DFT results

Li₃LuBr₆ (C2)
functional: r²SCAN+rVV10
electron effective mass at 10° from the normal to the bc plane: 1.1 m₀
effective mass of electrons along the crystallographic b axis: 1.2 m₀
electron effective mass at 10° from the c axis: 1.3 m₀

FeSn₄ (I4/mmm)
functional: r²SCAN with spin–orbit coupling
orbital moment of Fe for c-axis magnetisation: 0.087 μ_B
m_orb(Fe) for M ∥ [110]: 0.067 μ_B

Fr₂HgCl₄ (I4/mmm)
functional: r²SCAN+rVV10
incompressibility: 21 GPa

YCu6Ga6 (Immm)
functional: DFT-r2SCAN
unscreened intraband plasma energy: 5.61 eV
lowest principal unscreened plasma frequency: 5.21 eV
lowest plasmon excitation energy: 14.85 eV
negative of the ratio of the real to the imaginary part of the permittivity at 633 nm: 0.11
solar absorptance αs (opaque): 35 %
visible light transmittance of a 10 nm film: 17 %

Na2Cr3NbSe8 (P2/m)
functional: DFT-r2SCAN
volume per atom: 23.4 Å3/atom

Ti3NbZn (C2/m)
functional: DFT-r2SCAN
3d orbital population per Ti atom (occupied states): 3.0
DOS-weighted average of E − EF over occupied Ti 3d states: -1.17 eV
4d orbital population per Nb atom (occupied states): 4.6
DOS-weighted average of E − EF over occupied Nb 4d states: -1.49 eV
3d orbital population per Zn atom (occupied states): 9.9
DOS-weighted average of E − EF over occupied Zn 3d states: -7.16 eV

GdFe₃(BO₃)₄ (R32)
functional: r²SCAN+U
E_above_hull: 10 meV atom⁻¹
density ρ: 4.62 g/cm3

BaBi₄Cu₃O₁₂ (Im3̄)
functional: r²SCAN+U
theoretical electronic band gap: 0.00 eV

YSc₂Mg (P4mm)
functional: DFT-r2SCAN
average Bader volume of Y: 25.3 Å³
average Bader volume of Sc: 23.4 Å³
average Bader volume of Mg: 29.0 Å³

Mg(H₂SO₄)₂(HSO₄)₂ (P2₁/c)
functional: r²SCAN+rVV10
ΔE(VB1–VB2): 0.00 eV

RaSr₂CoO₅ (I4/mcm)
functional: r²SCAN+U
volume per atom: 15.8 Å3/atom

ScOs₂ (P6₃/mmc)
functional: DFT-r2SCAN
E_f: -0.42 eV/atom

Cs₄PbSn₃Cl₁₂ (Im3̄m)
functional: r²SCAN+rVV10
main component Vzz of the EFG tensor at Cs: 0.36 ×10²¹ V/m²
cesium electric field gradient (EFG) asymmetry parameter: 0.00
Cs quadrupolar coupling magnitude: 0.030 MHz
highest nuclear quadrupole resonance frequency of cesium: 0.006 MHz
main component Vzz of the EFG tensor at Pb: 0.00 ×10²¹ V/m²
main component Vzz of the EFG tensor at Sn: 0.094 ×10²¹ V/m²

ReBr₃ (R3̄m)
functional: r²SCAN+rVV10
valence-band hole effective mass within the ab plane: 9.4 m₀
m*h,∥c: 46 m₀

Cs₃SrAs₂O₆ (P3̄m1)
functional: DFT-r2SCAN
Sr 4d partial density of states at the Fermi level per eV per Sr atom: 0.22
As 4s partial density of states at the Fermi level per eV per As atom: 0.30
As 4p partial density of states at the Fermi level per eV per As atom: 0.47
O 2p partial density of states at the Fermi level per eV per O atom: 0.43

Zr₂CoZn (Amm2)
functional: DFT-r2SCAN
4d orbital population per Zr atom (occupied states): 3.3
DOS-weighted average of E − EF over occupied Zr 4d states: -1.78 eV
3d orbital population per Co atom (occupied states): 7.8
DOS-weighted average of E − EF over occupied Co 3d states: -2.13 eV
3d orbital population per Zn atom (occupied states): 9.9
DOS-weighted average of E − EF over occupied Zn 3d states: -7.39 eV

NiSc₂GeO₆ (R3)
functional: r²SCAN+U
net magnetization: 0.00 Bohr magnetons per atom

K2GeTeO6 (R3)
functional: DFT-r2SCAN
me* (DOS): 0.53 m₀
effective density of states in the conduction band at room temperature: 9.7e+18 cm^-3
energy offset of the second conduction band from the first: 2.92 eV
effective hole mass: 9.9 m₀
density of states effective mass of holes: 25 m₀
effective density of states in the valence band at room temperature: 3.2e+21 cm^-3

TiTaCAs (P6₃mc)
functional: DFT-r2SCAN
3d orbital population per Ti atom (occupied states): 2.9
DOS-weighted average of E − EF over occupied Ti 3d states: -2.79 eV
5d orbital population per Ta atom (occupied states): 3.9
2p orbital population per C atom (occupied states): 3.4
DOS-weighted average of E − EF over occupied C 2p states: -4.21 eV
4s orbital population per As atom (occupied states): 1.5

Y₂NiIr (P2₁/m)
functional: DFT-r2SCAN
elastic constant C46: 1.5 GPa

La2RuGe (P21/m)
functional: DFT-r2SCAN
La 5d partial density of states at the Fermi level per eV per La atom: 0.66
La 4f partial density of states at the Fermi level per eV per La atom: 0.095
Ru 4d partial density of states at the Fermi level per eV per Ru atom: 0.50
Ge 4s partial density of states at the Fermi level per eV per Ge atom: 0.060
Ge 4p partial density of states at the Fermi level per eV per Ge atom: 0.48

CaAg2HgCl6 (R3)
functional: r²SCAN+rVV10
me* (DOS): 0.49 m₀
effective density of states in the conduction band at room temperature: 8.6e+18 cm^-3
energy offset of the second conduction band from the first: 2.09 eV
effective hole mass: 2.5 m₀
density of states effective mass of holes: 7.6 m₀
effective density of states in the valence band at room temperature: 5.2e+20 cm^-3

La2Ir4GeAs3 (P-4m2)
functional: DFT-r2SCAN
shear modulus μ: 62.9 GPa
Young's modulus: 167 GPa
Poisson's ratio (μ): 0.33
density ρ: 12 g/cm3
B: 164 GPa
universal anisotropy: 0.14

SrIr2Sn2 (P4/nmm), 119Sn Mössbauer spectrum
functional: DFT-r2SCAN
⟨δ⟩ relative to CaSnO₃ or SnO₂: 1.58 mm/s